First-principles data

rhombohedral Sr2NCl in R-3m (constrained to the Ca2NCl lattice) was studied in HSE06@PBE, where its computed band gap Eg equals 2.6 eV. rhombohedral Ni2AuSn4 in R-3m was studied in WC, where its computed band gap Eg equals 0.0 eV. tetragonal KAlTe2 in P42/m (ε_biax = -1.5% in the (001) plane) was studied in mBJ, where its computed band gap Eg equals 2.8 eV. Within PBEsol, orthorhombic VWB4 in Pmmm is found to have a computed band gap Eg of 0.0 eV. monoclinic Cu2CdGeSeS3 in Cm (Cm chemical order, 67% hetero-pairs) was studied in AK13, where its computed band gap Eg equals 1.1 eV. monoclinic NbMo2O8 in C2/m was studied in PBEsol, where its computed band gap Eg equals 0.0 eV. Ti2SiN in R-3m (on the lattice of Ti2GeN) was studied in PBEsol+DMFT, where its computed band gap Eg equals 0.0 eV. Within vdW-DF2, TiTa4Cr5 in P4/mmm is found to have a computed band gap Eg of 0.0 eV. CsInBiH in P3m1 (-2% biaxial strain in the (0001) plane) was studied in sX-LDA (remark: doubtful), where its computed band gap Eg equals 0.2 eV. Within WC, cubic InGe in F-43m is found to have a computed band gap Eg of 0.0 eV. Within r2SCAN, tetragonal HfFeAuSi2 in I-4m2 is found to have a computed band gap Eg of 0.0 eV. Cd2SnZn2Te5 in Cm (Cm order with 53% unlike pairs) was studied in DSH, where its computed band gap Eg equals 1.3 eV. Within r2SCAN, CuCo3Al2 in P4/mmm (on the lattice of TiCo3Al2) is found to have a computed band gap Eg of 0.0 eV. monoclinic LuV2O6 in C2/m was studied in HSE06, where its computed band gap Eg equals 0.0 eV. tetragonal TiNbSn2As2 in P4mm (ε_biax = +4.5% in the (001) plane) was studied in HSE06, where its computed band gap Eg equals 0.0 eV. C12H4F4At2O2 in P-1 was studied in r2SCAN+D3(BJ), where its computed band gap Eg equals 0.9 eV. ordered inverse spinel Mg2TiO4 was studied in HSE06, where its computed band gap Eg equals 5.2 eV. Within r2SCAN, monoclinic PdNi7Si8 in Cm (ε_biax = +2% in the (010) plane) is found to have a computed band gap Eg of 0.0 eV. monoclinic Ga7AlAs2Sb6 in Pm (ε_biax = +0.8% in the (001) plane) was studied in M05-2X, where its computed band gap Eg equals 2.5 eV. C22H18N4O6S2 in P21/c (+1.5% uniaxial strain along [100]) was studied in CAM-B3LYP (remark: doubtful: the k-mesh, or the interpolation on it, may be too coarse), where its computed band gap Eg equals 4.5 eV. Within B3LYP, hexagonal In2SeS in P-6m2 is found to have a computed band gap Eg of 1.6 eV. Within HSE06, Cd5SSeTe3 in Cm (+3% biaxial strain in the (001) plane) is found to have a computed band gap Eg of 1.3 eV. orthorhombic Pb2SnSTeSe in Cmcm was studied in HSE06, where its computed band gap Eg equals 0.5 eV. Within DD-RSH-CAM, trigonal Cd2Al2S2Se3 in P-3m1 (constrained to the Mg2Al2S2Se3 lattice) is found to have a computed band gap Eg of 1.7 eV.